Calculated properties

| Crystal | Space group | Functional | Remark | ω_max(Γ) [cm^-1] |
|---|---|---|---|---|
| intermetallic Hf3Ag | P4/mmm | PBEsol | without LO-TO splitting | 158 |